First-principles data

Within LDA on r²SCAN+rVV10 geometries, a substrate-free TiO2 film (tetragonal rutile, P42/mnm) with (101) orientation and 6 layers of cations (2×1 slab model with a 50 Å² cross section, 2 NH3 added to each of its two faces) (remark: not checked against measurements; these methods wrongly put other TiO2 phases below rutile) is found to have a ΔE vs. bulk rutile (P42/mnm) + free NH3 at 0 K of 78.5 meV per cation.